DFT results

| formula | symmetry | system | theory | remark | result | measured |
|---|---|---|---|---|---|---|
| FeNi₃ | Cmmm, #65 | using the PdNi₃ cell parameters | DFT (PBEsol) | - | total magnetic moment per atom 1.19 μ_B/atom | unstrained FeNi3 (Cu3Au type, Pm-3m): saturation moment per atom 1.2 μB (ordered, approximate) |
| AgScSe₂ | I4₁/amd, #141 | uniaxial strain ε = +1% along [110] | DFT (PBE) | - | lattice parameter a 5.496 angstrom; unit-cell edge length c 12.03 angstrom; mass density 5.682 g/cm^3; mean nearest-neighbour distance 2.717 angstrom; shortest center-to-vertex distance in the Sc coordination polyhedron 2.701 angstrom; longest Sc–neighbour distance in the first coordination sphere 2.765 angstrom | unstrained AgScSe2 (orthorhombic, AgErSe2 type, P212121): density 5.33 g/cm³ (X-ray density) |
| yttrium orthotantalate (YTaO₄) | P-4m2, #115 | - | DFT (PBEsol) | - | calculated bandgap energy 2.33 eV | YTaO4 (phase not stated): optical gap 5.0 eV (luminescence excitation spectrum) |
| sphalerite-type cadmium(II) selenide | - | - | B3PW91 | - | calculated lowest direct band-gap energy E_dir 1.665 eV | band gap 1.7 eV (sphalerite, 300 K, direct) |
| As₂CaGa₂ | R-3m, #166 | uniaxial strain ε = +1% along [11-20] | DFT (PBE) | - | average transverse strain -0.229 % | - |
| RbMg2AsS | I-4m2 | - | PET-MAD-S 1.6 (machine-learned potential) | without LO-TO splitting | highest Γ-point phonon frequency 404 cm⁻¹ | - |
| Ag₂LiSb | Fm-3m, #225 | - | DFT (PBE) | - | frequency of the lowest Γ-point optical mode (negative values denote imaginary frequencies) 76.20 cm⁻¹ | - |
| CdMg₅Te₆ | C2, #5 | - | MACE-MPA-0 (machine-learned potential) | - | Hill-averaged shear modulus G_H 21.78 GPa; E_Hill 55.83 GPa; VRH Poisson's ratio 0.281; longitudinal wave speed c_L in a polycrystal 3.784 km/s; v_t (polycrystal) 2.087 km/s; Θ_D (elastic) 228.9 K | - |
| LaLuO₆Sc₂ | R3, #146 | - | r2SCAN+D3(BJ)-ATM | without LO-TO splitting | highest Γ-point phonon frequency 672 cm⁻¹ | - |
| ordered Hf₀.₅Zr₀.₅S₂ | P2/m, #10 | under biaxial strain of -1% in the (100) plane | r2SCAN+rVV10 | - | hole effective mass (harmonic mean over directions) 0.631 m_e | - |
| C₄Ti₂VZr | Pmmm, #47 | under biaxial strain of -2.4% in the (001) plane | DFT (PBE) | - | lattice parameter a 3.024 angstrom; cell parameter along the b axis 4.305 angstrom; unit-cell edge length c 6.299 angstrom; mass density 5.791 g/cm^3; mean nearest-neighbour distance 2.127 angstrom; shortest center-to-vertex distance in the Ti coordination polyhedron 2.143 angstrom | - |
| Ag₉CuIn₂Sn₄ | Cm, #8 | +3% [100] uniaxial strain, lateral dimensions fixed | DFT-LDA | - | mean density of states in a window of roughly ±0.4 eV centred on E_F 0.293 states/eV per atom | - |
| AsB₆Sb₅ | P3m1, #156 | - | TPSS | - | E_form 0.35 eV/atom | - |
| CoFe₅S₆ | P-3m1, #164 | using the Fe₅CoSe₆ cell parameters | DFT (PBE) | - | total magnetic moment per atom 1.42 μ_B/atom | - |
| B2 MnNi | Pm-3m, #221 | - | r2SCAN meta-GGA | not the ground state | total magnetic moment per atom 0.03 μ_B/atom | - |
| SrBaRu2O6 | Fm-3m | -1.5% biaxial strain in the (001) plane | DFT (PBE) | - | calculated bandgap energy 0.00 eV | - |
| Cu₃Ir | Pmm2, #25 | - | MACE-MPA-0 (machine-learned potential) | - | cell volume per atom 12.7 A^3/atom | - |
| Ag₂La | Imma, #74 | - | PBEsol+D3(BJ) | - | calculated bandgap energy 0.00 eV | - |
| GeHf₂N₄ | P2₁/m, #11 | - | DFT (PBEsol) | doubtful | hole effective mass (harmonic mean over directions) 1.283 m_e | - |
| Co₂Si₂Zr | I4/mmm, #139 | uniaxial strain ε = +1.5% along [001] | DFT (PBE) | - | calculated bandgap energy 0.00 eV | - |
| Ag₂CuSn | Pmm2, #25 | at a pressure of 10 GPa | DFT (PBE) | - | lattice parameter a 4.580 angstrom; cell parameter along the b axis 5.801 angstrom; unit-cell edge length c 4.925 angstrom; mass density 10.10 g/cm^3; mean nearest-neighbour distance 2.800 angstrom; shortest center-to-vertex distance in the Ag coordination polyhedron 2.783 angstrom | - |
| tetrataenite (FeNi) | - | uniaxial strain ε = -0.75% along [001] | PET-OMat-S (machine-learned potential) | - | energy difference ΔE with respect to the unstrained lattice 0.317 meV per atom; σ_uniaxial (tensile > 0) -1.214 GPa | - |
| S₄SnV | - | two-dimensional crystal | DFT (PBE) | - | mean density of states in a window of roughly ±0.2 eV centred on E_F 0.441 states/eV per atom | - |
| ordered In₀.₅Ga₀.₅P₀.₅As₀.₅ | I2₁2₁2₁, #24 | uniaxial strain ε = -1.5% along [010] | SevenNet-0 (machine-learned potential) | - | energy difference ΔE with respect to the unstrained lattice 0.968 meV per atom; σ_uniaxial (tensile > 0) -0.818 GPa | - |
| Cu₃Ni₃Sn₂ | Pmm2, #25 | +2.4% biaxial strain in (001), no Poisson relaxation | PET-OMat-S (machine-learned potential) | - | energy difference ΔE with respect to the unstrained lattice 13.80 meV per atom; average in-plane stress (tensile positive) 6.413 GPa | - |
| AlMo₃ | Immm, #71 | applied [010]–[001] shear of +1.5% | PET-OMAD-S (machine-learned potential) | - | energy difference ΔE with respect to the unstrained lattice 0.608 meV per atom; shear stress component 0.871 GPa | - |
| tantalum monoarsenide (TaAs) | I4₁md, #109 | - | r2SCAN meta-GGA | - | cell volume per atom 17.4 A^3/atom | - |
| ordered Ca₀.₅Sr₀.₅NbO₃ | P4/mmm, #123 | - | MACE-MPA-0 (machine-learned potential) | without LO-TO splitting | highest Γ-point phonon frequency 653 cm⁻¹ | - |
| ordered WS₁.₅Te₀.₅ | P-6m2, #187 | P3m1 ordered phase, 15% dissimilar pairs | PET-MAD-S 1.6+D3(BJ) (machine-learned potential) | - | cell volume per atom 19.5 A^3/atom | - |
| pyrargyrite silver orthothioantimonite | - | under biaxial strain of +2.4% in the (0001) plane | GLLB-SC | - | calculated lowest direct band-gap energy E_dir 1.667 eV | - |
| Ge₂IrNi | Pmn2₁, #31 | - | DFT (PBE) | doubtful | mean density of states in a window of roughly ±0.2 eV centred on E_F 0.193 states/eV per atom | - |
| ScY | R-3m, #166 | - | DFT (PBE) | - | cell volume per atom 28.3 A^3/atom | - |